Calculated properties

When LiOH·H₂O [#6] is calculated with r2SCAN+D4, the net magnetization is 0.00 μB per atom. We ran r2SCAN meta-GGA on Hf4Ge2N3 [P-3m1] and found that its net magnetization is 0.00 μB per atom. When B12 In2 Ti7 [#42] is calculated with GGA-PBEsol, the net magnetization is 0.00 μB per atom. When Ga20 O40 Pd1 Sn4 [#12] is calculated with r2SCANh, the net magnetization is 0.00 μB per atom. We ran r2SCAN meta-GGA on Y2CuAl3 [P63/mmc] and found that its net magnetization is 0.00 μB per atom. We ran r2SCANh on O47 Ru1 Sb32 [#1] and found that its net magnetization is 0.00 μB per atom. We ran r2SCAN+rVV10 on Mo3 Sb1 Tc1 W5 [#63] and found that its net magnetization is 0.00 μB per atom. When Bi1 Br1 Se1 [#164] is calculated with rev-vdW-DF2, the net magnetization is 0.00 μB per atom. We ran r2SCAN+rVV10 on Ba4CaSiOTe2 [I4/mcm] and found that its net magnetization is 0.00 μB per atom. When ScPt3 [P63/mmc] is calculated with r2SCAN meta-GGA, the net magnetization is 0.00 μB per atom. When In1 N5 Y4 [#166] is calculated with r2SCAN meta-GGA, the net magnetization is 0.00 μB per atom. When Al1 Au1 S2 [#166] is calculated with r2SCAN+rVV10, the net magnetization is 0.00 μB per atom. We ran r2SCAN meta-GGA on Bi1 C1 La3 [#62] and found that its net magnetization is 0.00 μB per atom. When Zr18V2O41 [P-1] is calculated with r2SCAN+U, the net magnetization is 0.00 μB per atom. When SrAcAlTiO6 [P4/nmm] is calculated with r2SCAN meta-GGA, the net magnetization is 0.00 μB per atom. We ran r2SCAN meta-GGA on Pd4 Ti2 Zn1 [#139] and found that its net magnetization is 0.00 μB per atom. When Co4Ge [R-3m] is calculated with r2SCAN meta-GGA, the net magnetization is 1.37 μB per atom. We ran r2SCAN+rVV10 on H2 Mg1 O4 Sn1 [#14] and found that its net magnetization is 0.00 μB per atom. When zinc blende BeO is calculated with r2SCAN meta-GGA, the net magnetization is 0.00 μB per atom. When As1 Ge8 Sb2 Te5 Zr8 [#1] is calculated with r2SCAN meta-GGA, the net magnetization is 0.00 μB per atom. When beta-Si₃N₄ is calculated with r2SCAN+rVV10, the net magnetization is 0.00 μB per atom. We ran r2SCAN+rVV10 on MgHg4SeS4 [P21] and found that its net magnetization is 0.00 μB per atom. We ran HSE06 hybrid DFT on layered LiNbO₂ and found that its net magnetization is 0.00 μB per atom. When Lu1 Nb3 O6 [#189] is calculated with r2SCAN meta-GGA, the net magnetization is 0.00 μB per atom.